Computed values

According to PBEsol on r2SCAN geometries, interstitial Pt (Ptᵢ) diffusion in WC [P-6m2, no. 187] (remark: not checked against measurements) has a migration barrier within the (001) plane of 1.75 eV, an upper limit on the migration energy for diffusion in all three dimensions of 4.20 eV, a dissolution energy of Pt at the rate-limiting saddle point (reference: bulk platinum) of 13.41 eV, an E_int − E_min, with E_int for the true interstitial and E_min for the lowest-energy form, on a host site of 0.54 eV and an interstitial migration energy E_m along a path that never takes a substitutional site of 3.95 eV.
According to harmonic transition-state theory on optB88-vdW//rev-vdW-DF2, the reaction Ir(CH2CHCHCH2)(Cp)* → Ir(CH2CHCHCH2)* + (Cp)* on Ir(111) precovered with 5.6 NH per nm² (1.61 nm² cell) (remark: the same calculation in rev-vdW-DF2 missed its lab check on clean surfaces' barriers; the layer rearranges into a lower form than its reference; the layer has a lower arrangement that the search missed; counts from the reactant's rearranged layer; the top may be too high, as its layer is in a higher form than the reactant's; the search may have missed a lower arrangement of the layer; DFT didn't follow the whole path; may be too fast, as any rise to the separated fragments isn't counted) has a log10 of the forward rate constant in s⁻¹ at 200 °C of -11.7, a log10 of the forward rate constant in s⁻¹ at 300 °C of -7.5 and a log10 of the forward rate constant in s⁻¹ at 400 °C of -4.5.
At the r2SCAN ΔSCF on r2SCAN+rVV10 geometries level, a C atom (bonded to O, and to Ti of the surface) of intact adsorbed CO on clean anatase-TiO₂(101) slab (coverage 0.86 per nm²) (remark: less sure, as electrons probably drifted into a level that the hole pulls down) shows a C 1s binding energy (referenced to the vacuum level of the adsorbate-free surface, calibrated to one measured line) of 294.30 eV.
At the ωB97X-D3(BJ) level, gaseous Zr(SiMe3)(OMe)3⁻ (doublet, anion of: trimethoxo(trimethylsilyl)zirconium) (remark: the ion is at best metastable) shows a net atomic charge of zirconium in the Hirshfeld scheme of 0.47 e, a q_Hirshfeld(SiMe3) of -0.45 e, a minimum Hirshfeld charge of any OMe ligand of -0.37 e, a most positive Hirshfeld partial charge on a single methoxide ligand of -0.33 e, an integrated spin density on the Zr atom (Hirshfeld partitioning) of 0.78 and a Hirshfeld α−β population on the trimethylsilyl ligand of 0.11.
At the rev-vdW-DF2 level, Al(C₂H₅)I₂ adsorbed on the Al/Cu-terminated (101) surface of θ-CuAl₂ (remark: this method missed its lab check; some starts fell apart, so it may be short-lived) shows an E_ads (negative if bound) of -1.84 eV and a formation energy relative to Al(s), CH₄(g), HI(g) and H₂(g) of -2.38 eV.
At the HSEsol level, a Hf atom occupying a La lattice site complexed with a native O interstitial (Hf(La)–Oᵢ) in hexagonal La₂O₃ [P-3m1, no. 164] (in its lowest form at each charge) (remark: the supercell may bias an open shell's anisotropy; not checked against measurements) shows a formation energy shift per percent of tensile biaxial (001) strain, q = +2, at E_F = E_V of 16 meV/%, a rate of change of the formation energy with uniaxial-stress tensile strain along [100], q = +2, Fermi energy at the valence band edge, lowest value over orientations of -23 meV/% and a strain coefficient of the formation energy (tension positive) for uniaxial loading along [100] with free lateral relaxation, most positive over orientations, charge +2, Fermi level at E_V of 55 meV/%.
At the LAK on r2SCAN geometries level, an O atom (bonded to 2 Ga and 1 Zn at 1.84 to 1.97 Å) in In-Ga-Zn oxide (amorphous, 1:3:6 metal atomic ratio) (defect-free, quenched sample 7) (remark: such values missed their lab check; a learned potential made the glass) shows a C_Q(¹⁷O) of 4.90 MHz.
According to ωB97M-V/SMD//B3LYP-D4, the aqueous cleavage of the Si-O bond of Si(OH)2F-OSiH3 (a cluster model of SiO2) by F⁻ (1 further explicit water, etchant at 1 mol/L, associative path) (remark: this method missed its lab check; with so few waters the separated reactants lie too high, so the etchant seems too reactive) has a ΔG_RC relative to isolated reactants (T = 25 °C) of -24.2 kJ/mol, a ΔG_TS1 relative to the sum of the isolated reactants (Si–F bond making, T = 25 °C) of -10.2 kJ/mol, a ΔG_IM relative to the sum of the isolated reactants (adduct intermediate, T = 25 °C) of -41.8 kJ/mol, a ΔG_TS2 (Si-O breaking + H transfer, T = 25 °C, relative to the free reactants) of 22.3 kJ/mol and a Gibbs free energy change from the separated reactants to the product complex at 25 °C of -31.1 kJ/mol.
According to r2SCAN+rVV10, the reaction O-InMe2* + H → O-InMe* + CH4 (ligand's removal by a hydrogen atom; following O-H* + InMe3 → O-InMe2* + CH4; the grafted In is bonded to one O and one OH of the surface) on (101) face of α-cristobalite (SiO₂) bearing 4.9 single silanols (≡Si–OH) per square nanometre (1.63 nm² cell) (remark: not checked against measurements) has an energy of reaction ΔE_r (reactants and products both separated) of -1.88 eV, a ΔE (separated reactants → adsorbed products, before desorption) of -2.05 eV and an E_des of the gas-phase product of 0.17 eV.
At the ωB97X-D3(BJ) level, the gas-phase protonolysis TS for Ta(CH₃)₃Cl₂ + PH₃ → Ta(CH₃)₂(PH₂)Cl₂ + CH₄ (singlet path) shows a length of the breaking Ta–C bond of 2.36 Å, a Mayer bond order (MBO) of the Ta–C bond being broken of 0.72, a length of the breaking H–P bond of 1.66 Å, a Mayer bond order (MBO) of the H–P bond being broken of 0.46, an incipient Ta–P bond distance of 2.53 Å and a Mayer bond order of the incipient Ta···P bond of 0.81.
At the RPBE on r2SCAN geometries level, As replacing Pt at the coherent twin interface with (111) twin plane in Pt [Fm-3m, no. 225] (remark: not checked against measurements) shows an E_seg at the site nearest the fault plane, negative for binding of -0.069 eV.
At the DD-PBE0 on HSE06 geometries level, Rh on C's site in C [Fd-3m] (charge 0, spin 1/2, about C3v symmetry, nucleus: C with 4 C at 1.52 to 1.55 Å, 5.44 Å from the atom with the most spin, mean of 3 alike) shows a ¹³C Fermi contact term a of 11.2 MHz, a dipolar ¹³C hyperfine coupling constant T (A∥ = a_iso + 2T) of 1.12 MHz and a Voronoi spin population of the atom of 0.009 electrons.